r²SCAN predicts that Na$_2$MgSiO$_4$ (Pna2$_1$) has a Si rms displacement from equilibrium along a, ⟨u_a²⟩^(1/2), at 298 K of 0.078 Å, an RMS atomic displacement (Si, b axis, 298 K) of 0.079 Å, an rms displacement of Si along c at 298 K of 0.073 Å, an O rms displacement from equilibrium along a, ⟨u_a²⟩^(1/2), at 298 K of 0.106 Å, an RMS atomic displacement (O, b axis, 298 K) of 0.112 Å and an rms displacement of O along c at 298 K of 0.093 Å.
r2SCAN + SOC predicts that hole transport in wurtzite cadmium(II) sulfide (P6$_3$mc) has a thermopower at 900 K for a doping level of 1e+18 cm⁻³ of 743 μV/K, a thermopower at 900 K for a doping level of 1e+19 cm⁻³ of 545 μV/K, a thermopower at 900 K for a doping level of 1e+20 cm⁻³ of 348 μV/K and a thermopower at 900 K for a doping level of 1e+21 cm⁻³ of 164 μV/K.
r2SCAN + SOC gives conduction electrons in W$_3$MoTe$_6$Se$_2$ (P3m1) (remark: The undoped crystal's own electrons and holes change the coefficient by 10 μV/K or more up to 10¹⁸ per cm³ at 300 K, up to 10¹⁹ at 600 K and up to 10²⁰ at 900 K, and the second set's often at heavier doping and lower temperature too. Those values hang on the gap, and on giving electrons and holes the same relaxation time. r2SCAN usually makes a gap too narrow. HSE06 gives these bands a gap of 0.30 eV) a thermopower at 600 K for a doping level of 1e+18 cm⁻³ of -54 μV/K, a thermopower at 600 K for a doping level of 1e+19 cm⁻³ of -123 μV/K and a thermopower at 600 K for a doping level of 1e+20 cm⁻³ of -109 μV/K.
r2SCAN + SOC gives BaCuScSe$_3$ (Cmcm) (remark: The undoped crystal's own electrons and holes change the coefficient by 10 μV/K or more up to 10¹⁸ per cm³ at 900 K, and the second set's often at heavier doping and lower temperature too. Those values hang on the gap, and on giving electrons and holes the same relaxation time. r2SCAN usually makes a gap too narrow. HSE06 gives these bands a gap of 1.37 eV) an undoped electrical conductivity over relaxation time along the a axis at 600 K of 0.0023 ×10¹⁸ per Ω m s, an undoped electrical conductivity over relaxation time along the a axis at 900 K of 0.063 ×10¹⁸ per Ω m s, a b-axis electrical conductivity per relaxation time σ/τ of the undoped material at 600 K of 0.00066 ×10¹⁸ per Ω m s, a b-axis electrical conductivity per relaxation time σ/τ of the undoped material at 900 K of 0.017 ×10¹⁸ per Ω m s, an intrinsic c-axis conductivity per unit relaxation time (σ$_c$/τ) at T = 600 K of 0.00095 ×10¹⁸ per Ω m s and an intrinsic c-axis conductivity per unit relaxation time (σ$_c$/τ) at T = 900 K of 0.026 ×10¹⁸ per Ω m s.
r2SCAN+U gives CoIrAsO$_6$ (P$\bar{3}$1c) (for T = 600 K) a frequency at which the normalised accumulated lattice thermal conductivity for 100 nm crystallites reaches 50% of 83 cm⁻¹ and a frequency at which the normalised accumulated lattice thermal conductivity for 100 nm crystallites reaches 90% of 254 cm⁻¹.
r²SCAN gives calcium pyroniobate (Ca$_2$Nb$_2$O$_7$) (P$\bar{1}$) a single-axis rms displacement u$_{rms}$ (Ca, 0 K) of 0.050 Å, a single-axis rms displacement u$_{rms}$ (Nb, 0 K) of 0.035 Å and a single-axis rms displacement u$_{rms}$ (O, 0 K) of 0.062 Å.
r2SCAN+U gives CuNiF$_6$ (R$\bar{3}$) (for T = 300 K) a median mean free path (MFP) of heat-conducting phonons of 24 nm, a κ-weighted median phonon speed of 3.3 km s⁻¹ and a median relaxation time of heat-carrying phonons of 6.6 ps.
HSE06 predicts that W$_2$MoS$_6$ (P3m1) has a clamped-ion dielectric permittivity ε(∞) of 10.1, a refractive index n of 3.18, an optical birefringence of 1.429, a normal-incidence reflectance below the band gap of 0.272 and an α$_e$ of 30.2 Å³ per formula unit.
r2SCAN+U gives CaNi$_2$O$_3$(O$_2$) (Pmmn) a Ca rms displacement from equilibrium along a, ⟨u_a²⟩^(1/2), at 298 K of 0.075 Å, an RMS atomic displacement (Ca, b axis, 298 K) of 0.126 Å, an rms displacement of Ca along c at 298 K of 0.093 Å, a Ni rms displacement from equilibrium along a, ⟨u_a²⟩^(1/2), at 298 K of 0.067 Å, an RMS atomic displacement (Ni, b axis, 298 K) of 0.065 Å and an rms displacement of Ni along c at 298 K of 0.081 Å.
r2SCAN+rVV10 and r2SCAN gives SrLaAsS (R3m) a position of the strongest Raman peak of 171 cm⁻¹, an area % of the strongest Raman peak of 82, a scattering efficiency of the strongest Raman line of 5700 ×10⁻⁹ per cm per sr, a Raman scattering efficiency dS/dΩ summed over all modes of 7000 ×10⁻⁹ per cm per sr and a mean ε$_∞$ of 7.63.
r²SCAN gives NiGe2 (Fm-3m) a ħω_ph at 50% of cumulative ρ(77 K) of 12 meV.
r²SCAN gives LaGaF$_6$ (Fm$\bar{3}$m) (remark: has imaginary modes) a highest infrared-active longitudinal optical mode frequency of 599 cm⁻¹.
r2SCAN+rVV10 predicts that Ba2P7I (P21/m) (at 600 K) has a lattice thermal conductivity (κ$_l$) along [100] of 0.74 W m-1 K-1, a lattice thermal conductivity along the b axis of 0.71 W m-1 K-1 and a lattice thermal conductivity along the c axis of 0.74 W m-1 K-1.
r2SCAN+U predicts that LiMn$_4$O$_8$ (P2$_1$2$_1$2$_1$) has a high-frequency edge of the phonon DOS of 689 cm⁻¹, a highest zone-centre LO frequency of 677 cm⁻¹, a ⟨ω$_{ph}$⟩ of 425 cm⁻¹, a Debye temperature from the mean lattice vibrational frequency of 815 K, a largest gap in the phonon spectrum of 0 cm⁻¹ and a zero-point energy of 79.0 meV/atom.
r²SCAN gives Ag$_3$CuS$_2$ (I4$_1$/a) a specific heat at constant volume at 298 K of 0.314 J g⁻¹ K⁻¹.
r²SCAN gives Cu$_3$Sn (P6$_3$/mmc) (for T = 300 K) (remark: metallic, and in good metals electrons carry most of the heat; the lattice part leaves out scattering by electrons, so may be too high) an electronic part of the thermal conductivity at 300 K derived from the electrical resistivity via the W–F law of 100 W m-1 K-1, a lattice thermal conductivity (κ$_l$) along [100] of 1.5 W m-1 K-1, a lattice thermal conductivity along the b axis of 1.5 W m-1 K-1 and a lattice thermal conductivity along the c axis of 2.8 W m-1 K-1. Experiment gives Cu3Sn (ε) a thermal conductivity of 70.4 W/(m K) (298 K).
r2SCAN + SOC gives conduction electrons in BiScV$_2$O$_8$ (P$\bar{3}$m1) a thermopower at 600 K for a doping level of 1e+18 cm⁻³ of -698 μV/K, a thermopower at 600 K for a doping level of 1e+19 cm⁻³ of -500 μV/K, a thermopower at 600 K for a doping level of 1e+20 cm⁻³ of -302 μV/K and a thermopower at 600 K for a doping level of 1e+21 cm⁻³ of -109 μV/K.
r²SCAN gives La$_2$MgSiO$_6$ (R$\bar{3}$) (for T = 600 K) a κ$_L$ ∥ a (within one 100 nm grain) of 2.8 W m-1 K-1, a lattice contribution to the thermal conductivity along b within one grain of size 100 nm of 2.8 W m-1 K-1 and a lattice thermal conductivity along the c axis within a single 100 nm grain of 3.1 W m-1 K-1.
r2SCAN+rVV10 and r2SCAN predicts that Mg$_2$CdZn$_2$Te$_5$ (I$\bar{4}$m2) has a Froehlich coupling parameter of the electron polaron of 0.394, a stabilisation energy of the electron polaron of 11 meV, a polaron effective mass m*$_p$ (electron) of 0.16 mₑ, a Frohlich coupling strength for holes of 0.804, a polaron binding energy E$_p$ (holes) of 22 meV and a polaron-renormalised hole mass of 0.63 mₑ.
r2SCAN + SOC predicts that conduction electrons in ZnBeO$_2$ (I$\bar{4}$2d) has a peak τ-scaled power factor σS²/τ at 300 K of 2.6 ×10¹⁰ W/(m K² s), a peak τ-scaled power factor σS²/τ at 600 K of 7.1 ×10¹⁰ W/(m K² s) and a peak τ-scaled power factor σS²/τ at 900 K of 13 ×10¹⁰ W/(m K² s).
r2SCAN+rVV10 gives Rb$_2$MnCrS$_4$ (Fddd) a mean phonon frequency ⟨ω⟩ for Rb atoms of 69 cm⁻¹, a mean phonon frequency ⟨ω⟩ for Mn atoms of 174 cm⁻¹, a mean phonon frequency ⟨ω⟩ for Cr atoms of 275 cm⁻¹ and a mean phonon frequency ⟨ω⟩ for S atoms of 223 cm⁻¹.
r²SCAN predicts that Y2Si2O7 (Pnma) has a formation energy of -3.50 eV atom⁻¹.
r²SCAN predicts that SrSnV$_2$O$_8$ (C2/c) has a high-frequency edge of the phonon DOS of 1000 cm⁻¹, a highest zone-centre LO frequency of 1000 cm⁻¹, a ⟨ω$_{ph}$⟩ of 391 cm⁻¹, a Debye temperature from the mean lattice vibrational frequency of 751 K, a largest gap in the phonon spectrum of 193 cm⁻¹ and a zero-point energy of 72.8 meV/atom.
r²SCAN predicts that NaCaSiO$_3$(OH) (P2$_1$) has a n for E ∥ (θ = 57° from z, φ = 180° from x) of 1.605, a refractive index for light polarized along the b axis of 1.615 and a n for E ∥ (θ = 33° from z, φ = 0° from x) of 1.646.